First-principles data

r²SCAN with semicore states run on amorphous In-Zn oxide (In:Zn = 1:1), O atom (bonded to 2 In and 1 Zn at 1.95 to 2.09 Å), defect-free, quenched sample 7 (remark: such values missed their lab check; a learned potential made the glass) finished: ¹⁷O QCC (C_Q) = 4.24 MHz
ωB97M-V/C-PCM//B3LYP-D4 run on HCl-induced Hf–O bond scission in HfF3-OSi(OH)3 (a cluster representing hafnium silicate) in water, etchant conc. 1 M, its parts pre-associated, 3 added explicit waters, alternate to the lowest path located, metal takes up the entering group first (remark: this method missed its lab check; the metal has fewer neighbors than in many solids, so may react far more easily than its film; the metal may hold too few waters; ωB97M-V's barriers on metals are below measured ones; forms with a further bridge, which can be much lower, were left out) finished: activation free energy at 25 °C (largest rise from the reactants or any earlier minimum) = 55.6 kJ/mol